According to r²SCAN+rVV10, the (100) surface of Ba2LaAg5Se6 (space group C2/m) has a surface formation energy of 0.66 J m-2.